[transition-state theory on r2SCAN+rVV10] 2×1 reconstruction of Si(100) with one NH2 and one H coadsorbed on each dimer and NH2 at the same end of every dimer in a row, aniline adsorbed, 1.18 nm² cell (remark: not checked against measurements): Arrhenius desorption activation energy of the intact molecule at 250 °C = 0.54 eV, log10 of the pre-exponential factor for molecular desorption in s⁻¹ at 250 °C = 16.9, decadic logarithm of the molecular desorption rate constant in s⁻¹ at 150 °C = 10.4, decadic logarithm of the molecular desorption rate constant in s⁻¹ at 250 °C = 11.6, decadic logarithm of the molecular desorption rate constant in s⁻¹ at 350 °C = 12.5, decadic logarithm of the molecular desorption rate constant in s⁻¹ at 450 °C = 13.0
[HSE06] rhombohedral diantimony tritelluride, F_i: nearest-neighbor F-Sb distance (charge state -1) = 2.03 Å
[r²SCAN] O diffusion along the Σ13 (431)[-111] symmetric tilt grain boundary in bcc Mo (remark: this method missed its lab check): excess energy of O on a substitutional site over the most favorable O configuration there = 0.61 eV, energy of O in the interstitial position above its ground-state configuration there = 0.00 eV
[r²SCAN] low-density a-InGaZnO4 (ρ = 5.53 g/cm³), O atom (bonded to 1 In and 2 Ga; 3.46 Å from the defect) at an O vacancy holding one H (charge -1; as H on metal; the missing O was bonded to 4 In; nearest metals In at 1.9 Å, In at 2.0 Å, In at 2.5 Å, In at 2.7 Å and Ga at 3.6 Å) (remark: such values missed their lab check; a learned potential made the glass; metals trap two of the electrons, and in HSE06 such forms are almost never as stable as charge +1; includes a lasting rearrangement of the glass): C_Q(¹⁷O) = 5.84 MHz, asymmetry η_Q of the quadrupole coupling tensor = 0.21
[PBE0-D3(BJ) on r2SCAN+rVV10 geometries] low-k organosilicate glass (SiCOH) with a 1:1 CH3:Si ratio (Si22C22O33H66 supercell), one Ne atom (remark: not checked against measurements; the glass is a bond-switching model; in some cells the gas only turns or shifts at the saddle, or what the saddle joins is unconfirmed, or the barrier is only a lower bound for its path, or one of the path's saddles is unconfirmed, so the barrier may be too low): energy barrier for permeation from the gas phase to the highest saddle point on the most favourable path through the glass, median across 5 simulation cells = 0.21 eV, median diffusion barrier over 5 cells (highest point on the lowest-barrier path through the glass, relative to the lowest-energy site) = 0.29 eV
[r2SCAN+rVV10] SiBr4 adsorbed on amorphous Al2O3 with 7.2 OH per nm², coverage 0.90 per nm², intact (remark: not checked against measurements; one small patch, and a learned potential made the glass; the surface is metastable, as it has a lower form; at best metastable, as a reacted form is lower in r2SCAN+rVV10): adsorption energy (negative if bound) = -0.97 eV
[ωB97X-D3(BJ)] gaseous CFBrI2⁻, doublet, anion of: bromofluorodiiodomethane: spin population (Hirshfeld) of the fluorine atom = 0.02, spin population (Hirshfeld) of the bromine atom = 0.09, least positive Hirshfeld spin population of any iodine atom = 0.16, highest iodine atomic spin population (Hirshfeld) = 0.43
[r2SCAN ΔSCF on r2SCAN+rVV10 geometries] gaseous aluminium tribromide (AlBr3), Al atom (bonded to 3 Br), isolated molecule (remark: its lab check passed, but lacked some of these elements; its calibration, in a metal, may not carry over): binding energy E_b of the aluminum 2p3/2 level with respect to the vacuum level on a scale anchored to one measured peak = 82.27 eV
[B3LYP-D4/C-PCM with 12 explicit outer waters] [Fe(C2H4NO2)(H2O)4]+ in water, octahedral, quintet, ligand bound by 1 amine N and 1 carboxyl O; ligand, in any protonation state: glycinate: average Fe–O bond distance for coordinated carboxy groups = 2.096 Å, average Fe–N(amine) bond length = 2.200 Å, average iron–water bond length = 2.190 Å, number of H-bonds donated by the solute to the outer waters = 8, count of accepted hydrogen bonds from outer-sphere water = 5
[DD-PBE0 on r2SCAN geometries] extra La atom in amorphous hydrogenated SiC (SiC:H) containing 42% H, charge +1, Fermi level at mid-gap, mean over cells' lowest sites (remark: not checked against measurements; the glass is a bond-switching model): solution energy referenced to the isolated La atom = -3.44 eV
[r²SCAN] fcc Al Σ3 [1-10] ATGB with (552)/(112) planes: minimum Al-Al distance = 2.72 Å
[r²SCAN] Mo solute at the Σ5(210)[001] STGB in bcc W, one solute atom per 0.90 nm² (remark: not checked against measurements): surface segregation energy from a substitutional site in bulk W, solute left at its as-cleaved site (negative if bound) = -0.53 eV
[ωB97M-V//r2SCAN+rVV10] ScF3(100) surface at a six-coordinate site, reaction Sc* + 3 F* + 3 SiCl4(g) → Sc vacancy + ScCl3(g) + 3 SiFCl3(g) at a top Sc atom (originally bonded to 6 F), 1.62 nm² cell (remark: r2SCAN+rVV10 missed its lab check on which materials etch; includes a rearrangement of the surface; the vacancy's form may be peculiar to r2SCAN+rVV10): total reaction energy per atom removed = 3.44 eV
[r²SCAN] interstitial H near the interface of Si3N4 on the polar faces of GaN, 0.0 Å into the amorphous Si3N4 from interface 2, the N face, (000-1), of GaN against Si3N4, bonded to 1 N at charge +1, bonded to 1 N at charge -1, Fermi level at the VBM of GaN, against H2 molecules (remark: one site in one model; the H stays a proton, with its electrons on the stack's own atoms; not checked against measurements): ΔH_f (q = 0) = 0.76 eV, ΔH_f (q = -1) = 0.98 eV
[r2SCAN ΔSCF on r2SCAN+rVV10 geometries] β-Si3N4 (0001) facet functionalized with NH2 at 6.0/nm² and NH at 6.0/nm², N atom (in C9H17N2Zr; bonded to 2 C and Zr; accepting an H bond from N; one of 2 alike) of the adsorbed product of the step N-H* + ZrCp(NMe2)3 → N-Zr(C5H5)(NMe2)2* + HNMe2, coverage 0.67 per nm² (remark: its lab check passed, but had no case like this; the product may have lower forms): N 1s binding energy (referenced to the vacuum level of the adsorbate-free surface, calibrated to one measured line) = 401.86 eV, ΔBE(N 1s) vs. the substrate peak = 1.44 eV, initial-state part of BE(N 1s) − BE(substrate N 1s) = 1.22 eV, ΔBE_final(N 1s) vs. substrate peak = 0.22 eV
[LAK on r2SCAN geometries] heavily doped InGaZnO4 (R3m) in which 3.1×10²¹ zirconium atoms per cm³ replace 25% of the gallium atoms, crystal with Ga and Zn in separate layers, periodic array of neutral dopants, at the undoped r2SCAN lattice, no spin-orbit coupling (remark: not checked against measurements): electron Fermi energy (E_F − E_c) from the unperturbed host band structure at the same carrier concentration = 1.952 eV, Fermi-level density of states N(E_F) for the same number of electrons in rigid host bands = 3.4e+21 per eV per cm³